- zero-bias junction of w-Al0.67Sc0.33N(0001) with Ti-terminated TiN(111) on both sides, 8 cation planes thick, ordered alloy with zigzag chains of the rarer cation, rock-salt TiN strained to fit the film, single domain, with In in place of all the outermost cations at its top interface, polarized toward the top interface: r2SCAN+rVV10 (remark: not checked against measurements; the electrode is strained by up to 5.6%; an interface reacted) shift of the top interface's electron barrier from the stoichiometric interface's -0.62 eV
- shorted metal-ferroelectric-metal structure of Pca2_1 HfO2(001) with W(110) as top and bottom electrodes, 8 cation planes thick, bcc W strained to fit the film, abrupt single-domain model, polarization counted from cubic fluorite, with 1/2 O added for each outermost cation at its top interface, polarized away from the top interface: r2SCAN+rVV10 (remark: not checked against measurements) shift of the top interface's electron barrier from the stoichiometric interface's 0.14 eV
- a shorted capacitor of tetragonal (P4mm) PbTiO3 (001) between RuO2-ended SrRuO3(001) electrodes, 17 cation planes thick, ending in PbO, cubic perovskite SrRuO3 strained to fit the film, abrupt single-domain model, with Ca in place of all the outermost cations at its top interface, polarized toward the top interface: r2SCAN+rVV10 (remark: not checked against measurements; sensitive to spin; a band edge is near the Fermi level in r2SCAN+rVV10, so carriers may spill into the film; a band edge is near the Fermi level in r2SCAN+rVV10, so carriers may spill into the film in the reference capacitor) shift of the top interface's electron barrier from the stoichiometric interface's -0.05 eV
- short-circuited TiN(111)/Hf0.5Zr0.5O2(001)/TiN(111) capacitor with a polar Pca2_1 film and Ti-terminated electrodes, 8 cation planes thick, ordered alloy, rock-salt TiN strained to fit the film, abrupt single-domain model, polarization counted from cubic fluorite, with V in place of all the outermost cations and 1/2 O added for each outermost cation at its top interface, polarized away from the top interface: LDA on r2SCAN+rVV10 geometries (remark: not checked against measurements; some inner layers became distorted; sensitive to spin; the reference film became distorted at an interface) shift of the top interface's electron barrier from the stoichiometric interface's 1.13 eV